{"compound": "In2PSb", "space_group": "P3m1", "method": "MACE-MPA-0 (machine-learned potential)", "formation energy [eV/atom]": -0.1}
{"compound": "Y₂In₂AlN₅", "space_group": "R3̄m", "method": "r2SCAN+rVV10", "formation energy [eV/atom]": -1.0}
{"compound": "VPd₂Cu", "space_group": "P4/mmm", "method": "PET-OMAD-S (machine-learned potential)", "formation energy [eV/atom]": -0.2}
{"compound": "Ba₂TiTaO₆", "space_group": "Fm3̄m", "method": "optB88-vdW", "density of states within about 0.2 eV of the Fermi level [states/eV per atom]": 0.235}